* Sb2Te3, recoiling Sb atom, tetradymite structure, bonded to 6 Te, 140-atom cell at 0 K, at r2SCAN+rVV10's lattice, kicked about 3° off the line of one of its bonds, away from that neighbour, 3° from pointing at a bonded neighbour, 127° from the c axis, on a line that passes 0.2 Å from the Te atom 3.2 Å ahead, one trajectory after a recoil of 22.6 eV: r2SCAN molecular dynamics PKA displacement at t = 864.93 fs 0.42 Å
* AlF3, F primary knock-on atom (PKA), 176-atom α-AlF3 supercell at 0 K, knock-on atom bonded to 2 Al, direction [-0.81 -0.19 1 0.1], angle to nearest bond 79°, miss distance 0.8 Å at the F atom 3.3 Å ahead, single MD run after a 35.7 eV kick: r2SCAN molecular dynamics PKA displacement at t = 342.26 fs 3.20 Å
* SiC [P63mc, no. 186], C primary knock-on atom (PKA), 4H, one of the inequivalent sites, 4 bonds to Si, 192-atom cell, T = 0 K, recoil ~3° off [10-10], 59° off the vector to a bonded neighbor, impact parameter b = 0.7 Å for Si lying 3.5 Å ahead, E_PKA = 32.6 eV, single run: r2SCAN molecular dynamics PKA displacement at t = 2.46 fs 0.55 Å, PKA displacement at t = 3.45 fs 0.77 Å, PKA displacement at t = 4.99 fs 1.09 Å, PKA displacement at t = 7.16 fs 1.51 Å, PKA displacement at t = 10.71 fs 2.14 Å, PKA displacement at t = 16.41 fs 2.83 Å
* GaInAs2, Ga primary knock-on atom (PKA), CuAu-type ordered zincblende, As_4 first-neighbour shell, 144 atoms, T = 0 K, direction about 3° from [001] and 55° to the closest bond, passing 1.9 Å from the As atom 4.6 Å ahead, one MD run with a 14.3 eV recoil: r2SCAN molecular dynamics PKA displacement at t = 6.6 fs 0.41 Å, PKA displacement at t = 8.43 fs 0.52 Å, PKA displacement at t = 12.17 fs 0.75 Å, PKA displacement at t = 18.04 fs 1.08 Å, PKA displacement at t = 26.37 fs 1.53 Å, PKA displacement at t = 39.6 fs 2.20 Å
* Si2N2O, Si primary knock-on atom (PKA), sinoite-type, c < b < a setting, N_3O_1 site, 200-atom supercell, 0 K, PKA direction ~3° from [001], 12° from a nearest-neighbour bond direction, impact parameter 0.2 Å to the Si atom 4.8 Å ahead, one run with a 22.6 eV PKA: r2SCAN molecular dynamics PKA displacement at t = 37 fs 0.90 Å, PKA displacement at t = 56.86 fs 0.58 Å, PKA displacement at t = 84.09 fs 0.12 Å, PKA displacement at t = 122.68 fs 0.27 Å, PKA displacement at t = 185.84 fs 0.12 Å